crystal, symmetry, system, theory, remark, result
ordered PbTe₀.₅S₀.₅, No. 123, -, PW91, doubtful, density of states within about 0.2 eV of the Fermi level 0.375 states/eV per atom; mean Fermi velocity 6.563 10⁵ m/s
W₂Si₃C₅, No. 160, "[0001] axis strained by +2%, remaining dimensions unchanged", DFT (PBE), -, density of states within about 0.2 eV of the Fermi level 0.273 states/eV per atom
Hg₂CuSn, No. 225, -, rev-vdW-DF2, -, density of states within about 0.2 eV of the Fermi level 0.480 states/eV per atom; mean Fermi velocity 11.45 10⁵ m/s
GaTaSe₄, No. 10, -1.5% [001] uniaxial strain, PBE+D3(BJ), -, "density of states within about 0.2 eV of the Fermi level 0.299 states/eV per atom; energy relative to the unstrained cell 1.391 meV/atom; uniaxial stress, positive in tension -1.234 GPa"
CoCuIn₂, No. 187, at 9 GPa, PW91, -, density of states within about 0.2 eV of the Fermi level 0.651 states/eV per atom
Co₂PdPtCu₄, No. 99, at 5 GPa, LAK, -, density of states within about 0.2 eV of the Fermi level 0.490 states/eV per atom; spin polarisation near the Fermi level -41.36 %; largest spin moment on one atom 2.103 μB
LiHfZr₂, No. 25, -1.5% [001] uniaxial strain, PW91, -, density of states within about 0.2 eV of the Fermi level 1.250 states/eV per atom; mean Fermi velocity 2.400 10⁵ m/s
hexagonal Ag₂O, No. 164, +4.5% equibiaxial strain in (0001), LDA (VWN), -, density of states within about 0.2 eV of the Fermi level 0.553 states/eV per atom; mean Fermi velocity 4.059 10⁵ m/s
LaGa₂, No. 191, same cell size and shape as YGa₂, r2SCAN meta-GGA, -, density of states within about 0.2 eV of the Fermi level 0.499 states/eV per atom; mean Fermi velocity 4.827 10⁵ m/s
fcc Ir, No. 225, at 8 GPa, DFT (PBEsol), -, density of states within about 0.2 eV of the Fermi level 0.883 states/eV per atom; mean Fermi velocity 8.167 10⁵ m/s
NaS, No. 221, -, r2SCAN meta-GGA, -, density of states within about 0.2 eV of the Fermi level 0.852 states/eV per atom; mean Fermi velocity 5.264 10⁵ m/s
Bi₃As₅, No. 160, at 1 GPa, rev-vdW-DF2, doubtful, density of states within about 0.2 eV of the Fermi level 0.076 states/eV per atom
Hf3W3Ga2, R32, +1.5% biaxial strain in the (0001) plane, DFT (PBE), -, "density of states within about 0.2 eV of the Fermi level 0.998 states/eV per atom; energy relative to the unstrained cell 5.182 meV/atom; mean in-plane stress, positive in tension 3.161 GPa"
body-centered cubic Au, -, -, rSCAN, doubtful, density of states within about 0.2 eV of the Fermi level 0.272 states/eV per atom
C15b MgCu₄Sn, -, +2% [110] uniaxial strain, DFT (PBEsol), -, "density of states within about 0.2 eV of the Fermi level 0.154 states/eV per atom; energy relative to the unstrained cell 2.756 meV/atom; uniaxial stress, positive in tension 3.190 GPa"
Ta₂WMo₂, No. 107, +0.75% equibiaxial strain in (001), DFT (PBEsol), -, "density of states within about 0.2 eV of the Fermi level 0.509 states/eV per atom; energy relative to the unstrained cell 2.379 meV/atom; mean in-plane stress, positive in tension 3.592 GPa"